First-principles data

## bare W(110), reaction ZrCp(NMe2)3 → C11H22N3Zr* + H* (by C-H scission; ZrCp(NMe2)3 = (cyclopentadienyl)tris(dimethylamido)zirconium) at a full inhibitor layer of (dimethylamino)trimethylsilane (bound by SiMe3(NMe2) → SiC5H14N* + ½ H2; 2.0 per nm²), 1.48 nm² cell, gas at 10 Pa
transition-state theory on r2SCAN+rVV10 results
remark: not checked against measurements; with estimated vibrations
Arrhenius activation energy of the reaction from the adsorbed state (250 °C): 1.29 eV
log10 of the prefactor of the reaction from the adsorbed state in s⁻¹ (250 °C): 8.0
log10 of the rate constant of the reaction from the adsorbed state in s⁻¹ (250 °C): -4.4
log10 of the reaction probability per collision (250 °C): -17.1

## clean TiN(100) surface, reaction [C8H17S]* + Mo(CO)6 → [C8H17S]Mo(CO)5* + CO at a full inhibitor layer of 1-octanethiol (bound by OctSH → C8H17S* + ½ H2; 5.6 per nm²), less one molecule per cell,, 10 Pa gas pressure, 1.78 nm² cell
transition-state theory on rev-vdW-DF2//r2SCAN+rVV10 results
remark: not checked against measurements; from a constrained structure, not a true saddle; its electronic state is in doubt; the reference layer relaxed to a lower form; with estimated vibrations
Arrhenius activation energy of the reaction from the adsorbed state (250 °C): 3.41 eV
log10 of the rate constant of the reaction from the adsorbed state in s⁻¹ (250 °C): -22.2

## amorphous SiO$_2$ film surface with an areal OH density of 4.1/nm², reaction O-H* + Ru(EtCp)(NC4H4) → O-Ru(EtCp)* + pyrrole (Ru(EtCp)(NC4H4) = (ethylcyclopentadienyl)(pyrrolyl)ruthenium) at a full inhibitor layer of (dimethylamino)trimethylsilane (bound by SiMe3(NMe2) + H* → SiC3H9* + C2H7N; 2.8 per nm²), 10 Pa gas pressure, 1.45 nm² cell
transition-state theory on rev-vdW-DF2//r2SCAN+rVV10 results
remark: not checked against measurements; one patch of a glass that a learned potential made; the slab has a lower form; with estimated vibrations
Arrhenius activation energy of the reaction from the adsorbed state (250 °C): 0.71 eV
log10 of the rate constant of the reaction from the adsorbed state in s⁻¹ (250 °C): 5.2
log10 of the reaction probability per collision (250 °C): -12.4

## amorphous HfO$_2$ film surface with an areal OH density of 6.7/nm², reaction O-H* + Mo(NtBu)2(NMe2)2 → O-Mo(NtBu)2(NMe2)* + HNMe2 (Mo(NtBu)2(NMe2)2 = bis(tert-butylimido)bis(dimethylamido)molybdenum), 10 Pa gas pressure, 2.39 nm² cell
transition-state theory on optB88-vdW//r2SCAN+rVV10 results
remark: r2SCAN+rVV10 missed its lab check on sticking probabilities; one patch of a glass that a learned potential made
Arrhenius activation energy of the reaction from the adsorbed state (250 °C): 0.15 eV
log10 of the rate constant of the reaction from the adsorbed state in s⁻¹ (250 °C): 11.9
log10 of the reverse rate constant in s⁻¹ (250 °C): 6.2
log10 of the reaction probability per collision (250 °C): 0.0

## bare Ru(0001), reaction Ru(tmm)(CO)3 → Ru(tmm)(CO)2* + CO* (Ru(tmm)(CO)3 = tricarbonyl(trimethylenemethane)ruthenium) at a full inhibitor layer of (dimethylamino)dimethyl(octyl)silane (bound by SiMe2(nOct)(NMe2) → SiC12H28N* + ½ H2; 1.9 per nm²), 1.57 nm² cell, gas at 10 Pa
transition-state theory on optB88-vdW//r2SCAN+rVV10 results
remark: not checked against measurements; from a constrained structure, not a true saddle; the rate leaves out the wait in a deeper state, so may be far too fast; the top may be a constrained point on the way into the layer; with estimated vibrations
Arrhenius activation energy of the reaction from the adsorbed state (250 °C): 0.49 eV
log10 of the rate constant of the reaction from the adsorbed state in s⁻¹ (250 °C): 7.3
log10 of the reverse rate constant in s⁻¹ (250 °C): -4.9
log10 of the reaction probability per collision (250 °C): -0.3

## bare Cu(111), reaction [C2H3O2]* + Ru(chd)(CO)3 → [C2H3O2]Ru(chd)(CO)2* + CO (Ru(chd)(CO)3 = tricarbonyl(1,3-cyclohexadiene)ruthenium) at a full inhibitor layer of acetic acid (bound by AcOH → C2H3O2* + ½ H2; 6.7 per nm²), 1.48 nm² cell, gas at 10 Pa
transition-state theory on optB88-vdW//r2SCAN+rVV10 results
remark: not checked against measurements; an unconfirmed saddle; with estimated vibrations
Arrhenius activation energy of the reaction from the adsorbed state (250 °C): 1.95 eV
log10 of the rate constant of the reaction from the adsorbed state in s⁻¹ (250 °C): -4.8
log10 of the reverse rate constant in s⁻¹ (250 °C): 7.1
log10 of the reaction probability per collision (250 °C): -19.0